DFT results

Within r2SCAN, YRuGe2 [Immm, no. 71] is found to have an interband ε2 averaged over 800–2500 nm of 28.
Within r2SCAN, PdPt7Ge2Bi2 [I4/mmm, no. 139] is found to have an interband ε2 averaged over 800–2500 nm of 52.
Sr2Au7Ge [P-4m2, no. 115] was studied in r2SCAN, where its interband ε2 averaged over 800–2500 nm equals 41.
Within r2SCAN, Ag3Ga [Imm2] is found to have an interband ε2 averaged over 800–2500 nm of 32.
HfZrCu6 [R-3, no. 148] was studied in r2SCAN, where its interband ε2 averaged over 800–2500 nm equals 22.
Within r2SCAN, Y2C2F [C2/c, no. 15] is found to have an interband ε2 averaged over 800–2500 nm of 13.
Y2AuAl6Si4 [R-3m] was studied in r2SCAN, where its interband ε2 averaged over 800–2500 nm equals 16.
ScRhAu2 [P4/mmm, no. 123] was studied in r2SCAN, where its interband ε2 averaged over 800–2500 nm equals 20.